parallel bilayer WS$_2$ on the sliding pathway with initial state AbA BcB and final state AbA CaC, biaxial strain ε = +4%, site order: bottom to top, uppercase = anion | rev-vdW-DF2 (remark: not checked against measurements) | lattice constant (fixed at the lone layer's with this strain) 3.297 Å | change in the electrostatic potential step (vacuum above minus below) 149.1 mV | switchable 2D polarization (half the magnitude of the change in the vertical dipole per area) 0.660 pC/m | 2D elastic constant C11 of one layer 111.9 N/m | 2D elastic constant C12 of one layer 24.0 N/m
NiRhAs [P4/nmm, #129], cell and coordinates from the r²SCAN meta-GGA | r2SCAN + SOC | mean Fermi velocity 6.39 ×10⁵ m/s
3C-SiC [F-43m], interstitial Ni | r2SCAN with HSE06 band edges (remark: a lower state may be missing) | zero phonon line (electron capture at charge +1) 1.54 eV | relaxation energy (electron capture at charge +1) 0.21 eV | mean phonon energy (electron capture at charge +1) 94 meV | lower bound on the Huang Rhys factor (electron capture at charge +1) 2.2 | classical barrier to nonradiative capture (electron capture at charge +1) 2.16 eV | emission width at 300 K (electron capture at charge +1) 0.34 eV
gaseous SiF2Br⁺, singlet, cation of: bromodifluorosilyl radical | ωB97X-D3(BJ) | zero-point energy 0.214 eV